Calculated properties

## Bi_Ti substitutional defect in amorphous Ti42Si8N50, arithmetic mean over sites
r2SCAN results
remark: not checked against measurements; a learned potential made the glass; some hops don't start from their lowest state; sites were chosen for an easy hop of the host's atom
vacancy exchange barrier with a neighboring Ti vacancy: 0.51 eV

## surface reaction TaI2(a) → TaI(a) + I(a) on the Al termination of Al3Ta(110) in the presence of 17.2 preadsorbed Al atoms per nm², 1.4 nm² surface supercell
optB88-vdW//rev-vdW-DF2 results
remark: the same calculation in rev-vdW-DF2 missed its lab check on clean surfaces' barriers; the surface itself rearranges; an adsorbed state may be short-lived; the products may have a lower form, or attract; the top lies below the separated reactants or products
reverse barrier referenced to the products adsorbed separately: -0.05 eV

## Nb4N3 (I4/mmm, #139), molybdenum diffusion via vacancies, replacing niobium, with a niobium-site vacancy as its partner
r2SCAN results
remark: not checked against measurements
solute–vacancy binding enthalpy at 0 K (positive when the pair is bound): 0.02 eV

## amorphous SiO2 sandwiched between TaN(001) electrodes with 4.0 additional O atoms/nm², Ta atom (bonded to 2 O at 1.93 to 2.30 Å and 4 N at 2.13 to 2.31 Å; bonded to the added O; in the electrode's outer plane) at O on N's site (in the electrode's outer plane) in a stack
PBEsol ΔSCF on r²SCAN geometries results
remark: atoms' shifts narrowly missed their lab check; one small model of the interface
Ta 4f chemical shift relative to the same atom in the absence of the defect: -0.21 eV
Ta 4f initial-state shift referenced to the same atom without the defect: -0.20 eV
screening part of the defect-induced Ta 4f core-level shift (same atom, with vs. without the defect): -0.01 eV

## amorphous In-Ga-Zn oxide (In:Ga:Zn = 5:1:6), O atom (bonded to 4 In at 2.13 to 2.38 Å), defect-free, quenched sample 6
HSE06 on r²SCAN geometries results
remark: such values missed their lab check; a learned potential made the glass
¹⁷O QCC (C_Q): -2.50 MHz

## 4H-SiC (P63mc, #186), carbon–fluorine defect pair (C_Si–F_C), 4H polytype, Si(h) and C(k) sites, q = 0, S = 1/2, symmetry ~Cs
HSE06 results
spin population summed over all C atoms: 0.74 electrons
spin population summed over all F atoms: 0.01 electrons
spin population summed over all Si atoms: 0.24 electrons

## hydroxylated (-111) face of monoclinic-phase ZrO2 bearing 4.5 bridging OH groups per square nanometer, surface Zr atom (bonded to 6 O and H; 1.3 Å below the adsorbate-free surface's top heavy atom) beside the adsorbed product of the step O-H* + SiH2Cl2 → O-SiH2Cl* + HCl, adsorbed at a surface density of 0.75 × 10¹⁴ per cm²
r²SCAN ΔSCF on r²SCAN+rVV10 geometries results
remark: its lab check passed, but had no case like this; its calibration, in a metal, may not carry over; the product may have lower forms; less sure for a transition metal in a compound
Zr 3d5/2 core-level binding energy (CLBE, from the surface's pre-adsorption vacuum level, aligned to one measured peak): 186.22 eV

## added Co atom in a-Y2O3, q = -1, average of the lowest-energy sites of the cells
r2SCAN results
remark: a learned potential made the glass; charge or spin leaves the guest in some cells
Co Bader charge: -0.32 e
total magnetic moment: 2 μ_B

## gaseous FeCl2(CO), name: carbonyldichloroiron
binary-encounter-Bethe (BEB) theory on Hartree-Fock orbitals with an ωB97M-V threshold results
remark: not checked against measurements
total electron-impact ionization cross section at 10 eV: 0.00201 Å²
total electron-impact ionization cross section at 12 eV: 0.0587 Å²
total electron-impact ionization cross section at 15 eV: 1.47 Å²

## a-GaZnO (Ga:Zn = 5:1), Zn atom (bonded to 3 O; to 4 O without the defect; 2.59 Å from the defect) at an O vacancy (charge 0; the missing O was bonded to 2 Ga and 1 Zn; nearest metals Ga at 1.6 Å, Ga at 1.7 Å, Zn at 2.6 Å, Ga at 3.0 Å and Ga at 3.3 Å)
HSE06 on r²SCAN geometries results
remark: such values missed their lab check; a learned potential made the glass
C_Q (e²qQ/h) of ⁶⁷Zn: 43.2 MHz

## a-InZnO (In:Zn = 1:2), O atom (bonded to 2 In and 2 Zn at 1.90 to 2.17 Å), no defects, quench #4
r2SCAN results
remark: such values missed their lab check; a learned potential made the glass
¹⁷O QCC (C_Q): -2.06 MHz
asymmetry η_Q of the quadrupole coupling tensor: 0.59

## 4-atom Ta nanocluster on a bare rutile TiO2(110) support, lowest-energy structure found, unreacted with the surface
rev-vdW-DF2 results
remark: the same calculation in r2SCAN+rVV10 missed its lab check; rests on an intact structure that is metastable against reacting with the surface; depends on the slab's thickness
excess energy per atom relative to the bulk metal: 1.50 eV
per-atom atomization energy of the supported cluster, to free atoms and the bare surface: 6.75 eV
binding energy relative to separate adsorbed clusters of 2 and 2 atoms (positive if bound): 1.06 eV

## pristine (1-102) face of the α polymorph of Al2O3, ordered monolayer of the thiol C12H26S (R-SH → RS* + H*, R = dodecyl, H* on a surface anion), coverage 2.74 molecules nm⁻², 2 per surface cell
rev-vdW-DF2 results
number of gauche defects in the tails: 0 per cell
average number of bonds formed with the substrate: 1 per molecule
mean molecule–substrate sulfur–aluminum bond distance: 2.31 Å

## oxygen vacancy (V_O) in amorphous indium gallium zinc oxide with In:Ga:Zn = 1:3:2, number of atoms: 168, sample index: 1
DD-PBE0 + transition-state theory with r²SCAN prefactors results
remark: a learned potential made the glass; not checked against measurements; corrected for the glass's own relaxation
log₁₀ D_q (cm² s⁻¹), q = +2, at 100 °C: -23.2
log₁₀ D_q (cm² s⁻¹), q = +2, at 200 °C: -18.5
log₁₀ D_q (cm² s⁻¹), q = +2, at 300 °C: -15.6
log₁₀ D_q (cm² s⁻¹), q = +2, at 400 °C: -13.5

## one V atom on a substrate-free 1T-TiS2 single layer with an isolated S vacancy in the upper atomic plane of S
rev-vdW-DF2 on r²SCAN+rVV10 geometries results
remark: the same calculation in r2SCAN+rVV10 missed its lab check
saddle-point energy for passing through, measured from the free-atom limit: -3.47 eV
ΔE_TS for passing through the sheet (ref. adatom on pristine sheet): 1.51 eV

## saddle point for the gas-phase BCl(OH)2 + H2O → B(OH)3 + HCl protonolysis reaction, reaction path with spin multiplicity 1
ωB97X-D3(BJ) results
forming H–Cl bond length: 1.75 Å
forming-bond H-Cl Mayer BO: 0.36